First-principles data

tetragonal ZrTi₂N₃ (space group P4/nmm)
functional: PET-OMat-S (machine-learned potential)
lowest Γ-point phonon frequency excluding acoustic modes (imaginary reported as negative): 107.0 cm-1